Computed values

r2SCAN+rVV10 run on clean (110) surface of tungsten, Mo(CO)6 adsorbed on a full inhibitor layer of 3-hexyne (bound by hexyne → C6H9* + ½ H2; 3.4 per nm²), A = 1.48 nm² per cell (remark: not checked against measurements) finished: adsorption energy of the intact molecule, negative when bound = -0.48 eV
rev-vdW-DF2 run on pristine (111) facet of Cu, ordered monolayer of the carboxylic acid C13H23F3O2 (R-COOH → RCOO* + ½ H2, R = 12,12,12-trifluorododecyl), 1-molecule cell, 3.04 molecules/nm² (remark: this kind of calculation missed its lab check) finished: monolayer height, measured from the uncoated surface's highest atom to the molecules' highest atom with H omitted = 12.1 angstrom
r2SCAN run on theta-tantalum nitride (space group P-6m2, No. 187), Ti substituting for Ta (Ti_Ta) (remark: a doubtful electronic state; not checked against measurements) finished: P_min, lowest principal value of the elastic dipole tensor Pij (P > 0 for expansion) = -5.6 eV, second-largest principal component of the elastic dipole tensor (positive if the defect expands the lattice) = -2.8 eV, maximum eigenvalue of the elastic dipole tensor Pij (positive = expansive) = -2.8 eV
optB88-vdW on rev-vdW-DF2 geometries run on bare Ag(111), ordered monolayer of the thiol C12H26S (R-SH → RS* + ½ H2, R = dodecyl), 5.56 molecules per nm², 2 per cell (remark: not checked against measurements; without the metal adatoms that real thiolates bind) finished: energy of reaction per attached molecule starting from the unfunctionalised substrate and the gas (negative if downhill) = -2.04 eV
PBEsol run on asymmetric 52.2° grain boundary (3 -4 0)/(2 -11 10) (Σ75) in bcc Nb (remark: not checked against measurements; may depend on the cell's size) finished: specific grain boundary energy = 1.08 J m-2
PW6B95-D3(BJ)//ωB97X-D3(BJ) run on gas-phase oxidative addition Ir(EtCp) + H2O → IrH(EtCp)(OH) (remark: the same calculation in ωB97M-V missed its lab check on activation energies; strong spin-orbit coupling is left out) finished: activation enthalpy at 298 K relative to the separated reactants on the triplet surface = -32.5 kJ mol⁻¹
r2SCAN with HSE06 band edges run on t-zirconia, interstitial Pt (Pt_i) (remark: a lower state may be missing; an unsure finite-size correction) finished: zero-phonon line (ZPL) for electron capture at q = +4 = 2.88 eV, lattice reorganization energy λ (e⁻ capture, initial q = +4) = 1.57 eV, average phonon energy for electron capture in charge state +4 = 64 meV, lower limit on the Huang–Rhys factor for electron capture by a center of charge +4 = 24.3, classical electron capture barrier for charge state +4 = 0.27 eV, emission FWHM at 300 K for electron capture in charge state +4 = 0.81 eV
r2SCAN on r2SCAN+rVV10 geometries run on hydroxylated m-HfO2(-111) with terminal and bridging OH coverages of 2.3 and 2.3 nm⁻², N atom (bonded to 2 C and Si, and to Hf of the surface) of intact adsorbed SiMe2(NMe2)2, θ = 0.76 nm⁻² finished: Bader charge on N in the ground state = -1.46 e, atoms-in-molecules (AIM) charge on N with the core vacancy present and its charge counted = -1.30 e, core-hole-induced increase in the adsorbate's Bader electron count (overestimates CT) = 0.14
HSE06 on r2SCAN geometries run on a-InGaZnO (In:Ga:Zn = 3:1:1), O atom (bonded to 3 In and 1 Zn; 3.09 Å from the defect) at an O vacancy holding one H (charge -1; as H on metal; the missing O was bonded to 2 In and 1 Zn; nearest metals Ga at 1.1 Å, Zn at 1.8 Å, Zn at 2.0 Å, In at 3.3 Å and Zn at 3.4 Å) (remark: such values missed their lab check; a learned potential made the glass; it may ionize in a larger cell; metals trap two of the electrons, and in HSE06 such forms are almost never as stable as charge +1) finished: electric quadrupole coupling constant C_Q of the O-17 nucleus = 3.39 MHz
scalar-relativistic CCSD(T) run on pair of neutral Te and Ta atoms in vacuum, head-on impact, CM-frame energies, lowest electronic state obtained (remark: not checked against measurements; lacks spin-orbit coupling, which matters here) finished: classical turning point at 1 eV = 1.964 angstrom, classical turning point at 3 eV = 1.902 angstrom, classical turning point at 10 eV = 1.759 angstrom, classical turning point at 30 eV = 1.548 angstrom, classical turning point at 100 eV = 1.259 angstrom
r2SCAN run on a-InGaZnO (In:Ga:Zn = 1:1:4), O atom (neighbours Ga at 1.89 Å (which has 4 O), Zn at 1.99 Å (4 O), Zn at 2.02 Å (4 O), In at 2.34 Å (5 O); 2.91 Å from the defect) at an O vacancy (charge +1; the missing O was bonded to 1 In, 1 Ga and 1 Zn; nearest metals In at 1.9 Å, Zn at 2.2 Å, Ga at 2.8 Å, Zn at 3.1 Å and Zn at 3.3 Å) (remark: a learned potential made the glass; it may ionize in a larger cell; this form is never the stable one in HSE06) finished: s-projected atomic spin population (PAW sphere) = 0.011 electrons, p contribution to the atom's net spin in its projector augmented-wave (PAW) sphere = 0.033 electrons
transition-state theory on r2SCAN+rVV10 run on isolated Ir adatom on Ir(111) with in-surface Ti at a concentration of 1/4 ML (remark: not checked against measurements; the added element's arrangement is assumed) finished: single-path hopping rate in the most favourable direction at 25 °C = 700000 s⁻¹, single-path hopping rate in the most favourable direction at 100 °C = 1.4e+07 s⁻¹, single-path hopping rate in the most favourable direction at 250 °C = 4.3e+08 s⁻¹, single-path hopping rate in the most favourable direction at 400 °C = 2.8e+09 s⁻¹
PBEsol on rescaled r2SCAN geometries (VASP) run on InP (space group F-43m), As on In's site at the coherent twin boundary on (111), a rotation twin, charge 0, relative to its site in the bulk (remark: not checked against measurements) finished: E_site (hexagonal stacking, 1.3 Å from the fault midplane toward the anion face) = -0.018 eV, E_seg (cubic stacking, 2.1 Å from the fault midplane toward the cation face) = -0.057 eV
r2SCAN+rVV10 run on Ta(110) with 0.8 Cl per nm² on its terrace, etch step *TaCl3 + *Cl → TaCl4(g) (the Ta is an adatom, and takes Cl from the terrace), 1.23 nm² cell (remark: not checked against measurements; its electronic state is in doubt) finished: E_rxn to the adsorbed product state = 0.75 eV
HSE06-D3(BJ)//r2SCAN+rVV10 run on model native oxide of Cu: Cu2O(100), bridging OH coverage 5.6 per nm², butylphosphonic acid adsorbed, A = 1.43 nm² per cell (remark: not checked against measurements) finished: adsorption energy of the intact molecule, negative when bound = -1.69 eV
HSE06 run on wurtzite GaN (space group P63mc), vacancy of Ga next to interstitial F, charge -1, spin 1/2, about C1 symmetry, nucleus: N with 3 Ga at 1.91 to 1.93 Å, with the most spin finished: l = 1 component of the spin population in the atom's PAW sphere = 0.551 electrons
r2SCAN run on amorphous InGaZnO4, H atom (neighbours Ga at 1.61 Å (which has 3 O), Zn at 1.75 Å (3 O); nearest O at 2.53 and 2.66 Å) at interstitial H (charge -1; as H on metal; nearest metals Ga at 1.6 Å, Zn at 1.7 Å, In at 2.9 Å, Zn at 3.0 Å and Zn at 3.5 Å) (remark: such values missed their lab check, which had only other elements; a learned potential made the glass; usually not the lowest form at this charge; includes a lasting rearrangement of the glass) finished: ²H QCC (C_Q) = 0.056 MHz, EFG asymmetry parameter η = 0.62
transition-state theory on r2SCAN+rVV10 run on bare Si0.5Ge0.5(100), with buckled dimers (p(2×2)), reaction GeCl4 → GeCl3* + Cl*, 1.22 nm² cell, gas at 10 Pa (remark: this method missed its lab check on sticking probabilities; a lower path may exist; one random arrangement of the alloy) finished: activation energy of the reaction from the adsorbed state, from the local Arrhenius slope at 250 °C = 0.16 eV, log10 of the prefactor of the reaction from the adsorbed state in s⁻¹ at 250 °C = 12.3, log k (base 10, k in s⁻¹) for the surface reaction from the adsorbed state at 250 °C = 10.8, log10 of the rate constant of the reverse reaction in s⁻¹ at 250 °C = -14.3, log10 of the reactive uptake coefficient at 250 °C = -1.5
optB88-vdW//rev-vdW-DF2 run on *CHOH → *HCO + *H on the Al/Sc-terminated Al3Sc(111) facet (remark: the same calculation in rev-vdW-DF2 missed its lab check) finished: forward activation barrier from the adsorbed reactant = 0.69 eV
r2SCAN run on a-InGaZnO (In:Ga:Zn = 10:1:1), In atom (bonded to 5 O; 2.51 Å from the defect) at an O vacancy holding one H (charge +1; as H on metal; the missing O was bonded to 4 In; nearest metals In at 2.2 Å, In at 2.2 Å, In at 2.5 Å, In at 3.1 Å and Zn at 3.4 Å) (remark: not checked against measurements; a learned potential made the glass; without the cell's charged background, about 0.2 eV higher per unit of positive charge; with the core hole its sign may differ) finished: initial-state In 1s core-level shift (CLS) from the mean In binding energy in the defect-free film = 0.19 eV, In 1s binding energy shift in the initial-state approximation, relative to the same atom without the defect = 0.16 eV
rev-vdW-DF2 with spin-orbit coupling run on a 4-layer stack of InSe in AbbA BaaB AccA CaaC stacking, sites lettered from the bottom, anions in capitals (remark: not checked against measurements) finished: theoretical band gap = 0.6 eV
HSE06 run on cubic BAs (space group F-43m), C on B's site, neutral, 1 unpaired electron (remark: rough, as its electronic state depends on the k-points; the force constants are rough) finished: C–As bond-stretching stiffness for each of the 4 As atoms closest to C = 5.3 eV/Å²
transition-state theory on ωB97M(2)//PBE0-D3(BJ) with Lindemann falloff run on gas-phase reaction Hf(N(CH3)2)3Cp → Hf(CH3NCH2)(N(CH3)2)Cp + HN(CH3)2 (remark: the same calculation in ωB97M-V missed its lab check on main-group rates; the saddle lies below the separated products) finished: decadic logarithm of the maximum rate coefficient in s⁻¹ at 300 °C in 100 Pa of N2 = -1.3
r2SCAN+rVV10 run on amorphous phase of Si4O5N2, reaction Si-O + HF → Si-F + H-O of one molecule with one Si-O bond, representative site, bond length 1.61 Å, first shell of attacked Si: 2 O + 2 N, first shell of leaving O: 2 Si at 167° to the bond, transition-state value (remark: a learned potential made the glass; other bonds change too; a higher saddle may lie on the way) finished: net atomic charge on the attacked Si (Bader) = 3.22 e, leaving O Bader charge = -1.62 e, Bader charge on the F atom of the molecule = -0.86 e, Bader charge on the transferred H atom = 0.69 e